DFT results

Formula	System	Theory	Remark	O 1s binding energy shift in the initial-state approximation, relative to the O mean in the pristine film [eV]	Initial-state ΔBE(O 1s) vs. the same atom without the defect [eV]
amorphous InGaZnO4 generated with a cooling rate of 3 K/ps	O atom (bonded to 1 In, 1 Ga and 1 Zn; 2.83 Å from the defect) at an O vacancy (charge +2; the missing O was bonded to 3 In; nearest metals In at 2.2 Å, In at 2.3 Å, In at 2.4 Å, Zn at 2.8 Å and Ga at 3.4 Å)	DFT-r2SCAN	not checked against measurements; a learned potential made the glass; includes a lasting rearrangement of the glass; without the cell's charged background, about 0.2 eV higher per unit of positive charge; with the core hole its sign may differ	0.17	0.57